{"compound": "cubic NiAl (nickel monoaluminide)", "space_group": "Pm-3m", "system": "(110)[001] shear with a fixed superimposed hydrostatic pressure of 4 GPa, other stresses relaxed to their hydrostatic values, stress and strain in excess of the hydrostatic preload", "method": "GGA-PBEsol", "remark": "past the first instability in r2SCAN", "τ_true at shear strain γ = 21% [GPa]": 18.2, "τ_true at shear strain γ = 24.5% [GPa]": 18.5, "τ_true at shear strain γ = 28% [GPa]": 18.2, "τ_true at shear strain γ = 31.5% [GPa]": 17.4}